Simulation summary

- (101) surface of α-cristobalite SiO2 with 4.9 Q³ silanols/nm², band of the bend of OH bonded to Si (mixed with the Si-O stretch of OH bonded to Si; one mode per cell) at the reacting site after the step O-MoCl3(OH)* + H2O → O-MoCl2(OH)2* + HCl (earlier: MoCl5 binds at O-H and loses Cl as HCl, then H2O replaces the grafted group's Cl with OH, releasing HCl), computational cell 1.6 nm² in area: r²SCAN+rVV10 (remark: not checked against measurements; the product may have lower forms) infrared intensity per cell for polarization perpendicular to the surface 2.5 km/mol